gas-phase reaction Cu(hfac)2 → Cu(hfac)(CF3) + CF3C(O)CHCO, hfac: hexafluoroacetylacetonate | transition-state theory on ωB97M(2)//PBE0-D3(BJ) with Lindemann falloff (remark: the same calculation in ωB97M-V missed its lab check on main-group rates; a bond opens before this saddle, over an unknown barrier) | log10 of the upper-bound rate coefficient in s⁻¹ (300 °C, 100 Pa N2 buffer gas) -8.4
the gas-phase reaction CO2 → CO + O | a collision-limit estimate on ωB97M(2)//PBE0-D3(BJ) with Lindemann falloff (remark: not checked against measurements; the products need a change of spin) | log10 of the upper-bound rate coefficient in s⁻¹ (300 °C, 100 Pa N2 buffer gas) -37.5